compound  space group  method  remark  excess enthalpy over a mechanical mixture of Fm-3m NbC and Fm-3m NbN [meV/atom]
Nb4CN3  Pm-3m  PET-OMat-S (machine-learned potential)  doubtful: the cell and its end members may not have kept one structure  -13.69
C3 N1 Nb4  #221  PET-OMat-S (machine-learned potential)  -  -14.89